Calculated properties

Compound, System, Theory, Remark, Result
a-InGaZnO (In:Ga:Zn = 1:2:1), "O atom (bonded to 1 In, 2 Ga and 1 Zn; 3.74 Å from the defect) at an O vacancy holding one H (charge +1; as H on metal; the missing O was bonded to 1 In and 2 Zn; nearest metals Zn at 1.9 Å, In at 1.9 Å, Zn at 1.9 Å, Ga at 3.5 Å and Ga at 3.7 Å)", HSE06 on r2SCAN geometries, such values missed their lab check; a learned potential made the glass; includes a lasting rearrangement of the glass, electric quadrupole coupling constant C_Q of the O-17 nucleus 0.79 MHz
amorphous In-Ga-Zn oxide (In:Ga:Zn = 3:1:2), "O atom (bonded to 1 In, 1 Ga and 2 Zn; 3.67 Å from the defect) at interstitial H (charge -1; as a hydroxyl; nearest metals Zn at 2.4 Å, Zn at 2.5 Å, Ga at 2.9 Å, Ga at 3.2 Å and In at 3.3 Å)", HSE06 on r2SCAN geometries, "such values missed their lab check; a learned potential made the glass; it may ionize in a larger cell; metals trap two of the electrons, and in HSE06 such forms are almost never as stable as charge +1; includes a lasting rearrangement of the glass; the sign means little, as η is near 1", electric quadrupole coupling constant C_Q of the O-17 nucleus 3.26 MHz
amorphous In-Ga-Zn oxide (In:Ga:Zn = 2:3:1), "O atom (bonded to 2 In and 2 Zn at 1.95 to 2.21 Å), defect-free, quenched sample 3", DFT-r2SCAN, "such values missed their lab check; a learned potential made the glass; the sign means little, as η is near 1", electric quadrupole coupling constant C_Q of the O-17 nucleus -1.91 MHz; quadrupolar asymmetry 0.98
amorphous InGaZnO4 of low density (4.75 g/cm³), "O atom (bonded to 1 In and 2 Ga; 3.60 Å from the defect) at two interstitial H from a split H2 (charge 0; as one H on metal and a hydroxyl; the metals nearest to either H are Zn at 1.6 Å, Ga at 2.5 Å, Zn at 2.5 Å, Ga at 3.2 Å and In at 3.7 Å)", LAK on r2SCAN geometries, such values missed their lab check; a learned potential made the glass, electric quadrupole coupling constant C_Q of the O-17 nucleus 5.19 MHz
amorphous indium zinc oxide with an atomic In:Zn ratio of 1:2, "O atom (neighbours Zn at 1.89 Å (which has 5 O), Zn at 1.98 Å (2 O), Zn at 2.01 Å (5 O), In at 2.16 Å (6 O); 3.8 Å from the defect) at an O vacancy holding one H (charge -1; as H on metal; the missing O was bonded to 5 Zn; nearest metals Zn at 1.8 Å, Zn at 1.9 Å, Zn at 2.1 Å, Zn at 2.2 Å and Zn at 2.3 Å)", HSE06 on r2SCAN geometries, "such values missed their lab check; a learned potential made the glass; it may ionize in a larger cell; metals trap two of the electrons, and in HSE06 such forms are almost never as stable as charge +1", electric quadrupole coupling constant C_Q of the O-17 nucleus -1.56 MHz; quadrupolar asymmetry 0.48
amorphous In-Ga-Zn oxide (In:Ga:Zn = 5:1:6), "O atom (bonded to 3 In and 1 Zn; 3.98 Å from the defect) at an O vacancy holding two H (charge 0; as two H on metals; the missing O was bonded to 4 Zn; nearest metals Zn at 1.9 Å, Zn at 1.9 Å, Zn at 1.9 Å, Zn at 2.2 Å and Ga at 3.5 Å)", HSE06 on r2SCAN geometries, such values missed their lab check; a learned potential made the glass, electric quadrupole coupling constant C_Q of the O-17 nucleus 2.35 MHz
a-InGaZnO (In:Ga:Zn = 1:3:6), "O atom (bonded to 1 In, 1 Ga and 2 Zn; 2.64 Å from the defect) at an O vacancy holding two H (charge 0; as two H on metals; the missing O was bonded to 3 In and 1 Zn; nearest metals Zn at 2.3 Å, In at 2.3 Å, In at 2.4 Å, In at 2.5 Å and In at 3.0 Å)", DFT-r2SCAN, such values missed their lab check; a learned potential made the glass, electric quadrupole coupling constant C_Q of the O-17 nucleus -1.29 MHz; quadrupolar asymmetry 0.00
In2O3 (amorphous), "O atom (bonded to 4 In; to 3 In without the defect; 3.74 Å from the defect) at interstitial H (charge -1; as a hydroxyl; nearest metals In at 2.6 Å, In at 2.7 Å, In at 2.9 Å, In at 3.2 Å and In at 3.2 Å)", DFT-r2SCAN, "such values missed their lab check; a learned potential made the glass; metals trap two of the electrons, and in HSE06 such forms are almost never as stable as charge +1; includes a lasting rearrangement of the glass", electric quadrupole coupling constant C_Q of the O-17 nucleus 4.07 MHz; quadrupolar asymmetry 0.28
amorphous gallium zinc oxide with an atomic Ga:Zn ratio of 1:5, "O atom (bonded to 4 Zn at 1.87 to 2.27 Å), defect-free, melt-quenched sample 6", DFT-r2SCAN, such values missed their lab check; a learned potential made the glass, electric quadrupole coupling constant C_Q of the O-17 nucleus -3.12 MHz; quadrupolar asymmetry 0.86
a-InGaZnO (In:Ga:Zn = 1:3:2), "O atom (bonded to 2 In, 1 Ga and 1 Zn; 3.12 Å from the defect) at interstitial H (charge -1; as H on metal; nearest metals Zn at 1.8 Å, In at 2.0 Å, Zn at 2.0 Å, Ga at 3.1 Å and Zn at 3.6 Å)", LAK on r2SCAN geometries, such values missed their lab check; a learned potential made the glass; usually not the lowest form at this charge; includes a lasting rearrangement of the glass, electric quadrupole coupling constant C_Q of the O-17 nucleus 2.42 MHz
amorphous indium gallium oxide with an atomic In:Ga ratio of 3:1, "O atom (bonded to 4 In; 3.14 Å from the defect) at an O vacancy holding two H (charge +2; as one H on metal and a hydroxyl; the missing O was bonded to 4 In; nearest metals In at 2.2 Å, In at 2.2 Å, In at 2.2 Å, In at 2.7 Å and In at 3.8 Å)", HSE06 on r2SCAN geometries, "such values missed their lab check; a learned potential made the glass; the sign means little, as η is near 1", electric quadrupole coupling constant C_Q of the O-17 nucleus 1.88 MHz
amorphous gallium zinc oxide with an atomic Ga:Zn ratio of 2:1, "O atom (bonded to 1 Ga and 3 Zn; 2.80 Å from the defect) at interstitial H (charge -1; as H on metal; nearest metals Ga at 1.5 Å, Ga at 2.6 Å, Ga at 2.8 Å, Ga at 3.1 Å and Zn at 3.1 Å)", HSE06 on r2SCAN geometries, such values missed their lab check; a learned potential made the glass; usually not the lowest form at this charge; includes a lasting rearrangement of the glass, electric quadrupole coupling constant C_Q of the O-17 nucleus 2.53 MHz
a-InGaZnO (In:Ga:Zn = 1:4:1), "O atom (bonded to 3 Ga; 3.65 Å from the defect) at an O vacancy (charge +2; the missing O was bonded to 2 Ga and 1 Zn; nearest metals Ga at 1.6 Å, Ga at 2.4 Å, Zn at 2.7 Å, Ga at 3.0 Å and Ga at 3.5 Å)", DFT-r2SCAN, such values missed their lab check; a learned potential made the glass; includes a lasting rearrangement of the glass, electric quadrupole coupling constant C_Q of the O-17 nucleus 5.51 MHz; quadrupolar asymmetry 0.11
a-InGaZnO (In:Ga:Zn = 1:1:4), "O atom (bonded to 1 In, 1 Ga and 1 Zn; 3.12 Å from the defect) at an O vacancy holding one H (charge +1; as H on metal; the missing O was bonded to 1 In, 1 Ga and 2 Zn; nearest metals Ga at 1.8 Å, Zn at 2.0 Å, In at 2.5 Å, Zn at 2.6 Å and Ga at 3.2 Å)", LAK on r2SCAN geometries, such values missed their lab check; a learned potential made the glass, electric quadrupole coupling constant C_Q of the O-17 nucleus 4.37 MHz
a-InGaZnO (In:Ga:Zn = 10:1:1), "O atom (bonded to 2 In and 1 Zn; 3.59 Å from the defect) at an O vacancy with one H 2.3 Å away (charge -1; as H on metal; the missing O was bonded to 3 In; the metals nearest to the vacant site are In at 1.5 Å, In at 1.9 Å, In at 2.3 Å, In at 3.1 Å and In at 3.5 Å)", HSE06 on r2SCAN geometries, "such values missed their lab check; a learned potential made the glass; it may ionize in a larger cell; metals trap two of the electrons, and in HSE06 such forms are almost never as stable as charge +1", electric quadrupole coupling constant C_Q of the O-17 nucleus 4.34 MHz
amorphous indium gallium oxide with an atomic In:Ga ratio of 1:2, "O atom (bonded to 1 In and 2 Ga; 3.93 Å from the defect) at an O vacancy holding one H (charge -1; as H on metal; the missing O was bonded to 2 In and 1 Ga; nearest metals In at 1.9 Å, In at 1.9 Å, Ga at 1.9 Å, In at 3.3 Å and Ga at 3.5 Å)", HSE06 on r2SCAN geometries, "such values missed their lab check; a learned potential made the glass; metals trap two of the electrons, and in HSE06 such forms are almost never as stable as charge +1", electric quadrupole coupling constant C_Q of the O-17 nucleus 4.80 MHz
amorphous indium zinc oxide with an atomic In:Zn ratio of 2:1, "O atom (bonded to 3 In and 1 Zn; 3.17 Å from the defect) at an O vacancy holding two H (charge 0; as two H on metals; the missing O was bonded to 4 In; nearest metals In at 2.1 Å, In at 2.3 Å, In at 2.4 Å, In at 2.8 Å and Zn at 3.7 Å)", DFT-r2SCAN, such values missed their lab check; a learned potential made the glass, electric quadrupole coupling constant C_Q of the O-17 nucleus -1.95 MHz; quadrupolar asymmetry 0.75
amorphous gallium zinc oxide with an atomic Ga:Zn ratio of 1:1, "O atom (bonded to 2 Ga; to 2 Ga and 1 Zn without the defect; 1.58 Å from the defect) at interstitial H (charge -1; as a hydroxyl; nearest metals Zn at 2.2 Å, Ga at 2.5 Å, Zn at 2.5 Å, Zn at 2.7 Å and Ga at 3.0 Å)", DFT-r2SCAN, such values missed their lab check; a learned potential made the glass; metals trap two of the electrons, electric quadrupole coupling constant C_Q of the O-17 nucleus -5.20 MHz; quadrupolar asymmetry 0.83
amorphous indium gallium oxide with an atomic In:Ga ratio of 2:1, "O atom (bonded to 3 In and 1 Ga at 2.04 to 2.34 Å), defect-free, melt-quenched sample 5", DFT-r2SCAN, such values missed their lab check; a learned potential made the glass, electric quadrupole coupling constant C_Q of the O-17 nucleus 2.83 MHz; quadrupolar asymmetry 0.60
a-InGaZnO (In:Ga:Zn = 2:1:2), "O atom (bonded to 1 In, 1 Ga and 1 Zn at 1.84 to 2.11 Å), defect-free, melt-quenched sample 5", HSE06 on r2SCAN geometries, such values missed their lab check; a learned potential made the glass, electric quadrupole coupling constant C_Q of the O-17 nucleus 5.80 MHz
amorphous In-Ga oxide (In:Ga = 1:5), "O atom (bonded to 2 In and 1 Ga; 3.12 Å from the defect) at an O vacancy (charge 0; the missing O was bonded to 1 In and 2 Ga; nearest metals Ga at 1.5 Å, Ga at 1.7 Å, In at 2.2 Å, Ga at 3.5 Å and Ga at 3.6 Å)", LAK on r2SCAN geometries, such values missed their lab check; a learned potential made the glass, electric quadrupole coupling constant C_Q of the O-17 nucleus -3.05 MHz
a-InGaZnO (In:Ga:Zn = 3:2:1), "O atom (bonded to 1 In and 2 Ga; 2.27 Å from the defect) at interstitial H (charge +1; as a hydroxyl; nearest metals Ga at 2.4 Å, Zn at 2.5 Å, Ga at 2.8 Å, Zn at 2.9 Å and Ga at 3.1 Å)", LAK on r2SCAN geometries, such values missed their lab check; a learned potential made the glass, electric quadrupole coupling constant C_Q of the O-17 nucleus 4.22 MHz
a-InGaZnO (In:Ga:Zn = 5:1:3), "O atom (bonded to 3 In and 1 Zn at 2.01 to 2.27 Å), defect-free, melt-quenched sample 6", HSE06 on r2SCAN geometries, such values missed their lab check; a learned potential made the glass, electric quadrupole coupling constant C_Q of the O-17 nucleus -2.93 MHz
amorphous Ga2O3, "O atom (bonded to 3 Ga at 1.82 to 1.96 Å), defect-free, quenched sample 8", DFT-r2SCAN, such values missed their lab check; a learned potential made the glass, electric quadrupole coupling constant C_Q of the O-17 nucleus 4.87 MHz; quadrupolar asymmetry 0.69